Computed values

According to r²SCAN+rVV10, the rock-salt KF(100)/cubic Cu$_{3}$NbS$_{4}$(100) interface has a shortest nearest-neighbour distance across the interface of 1.87 Å. At the r²SCAN level, the (111) surface of ZrReSi in P4/nmm shows a surface energy of 1.73 J m-2. According to r²SCAN, the (110) face of B2 MgPd has a surface energy of 1.19 J m-2. According to r²SCAN+rVV10 with HSE06 band edges, cubic ZnGa$_{2}$O$_{4}$(110) covered by fcc Al(110), fit 3 (remark: this method failed a lab check: a barrier's change between two metals on one substrate) has a Schottky barrier to the conduction band of -0.0945 eV and a Schottky barrier to the valence band of 4.51 eV.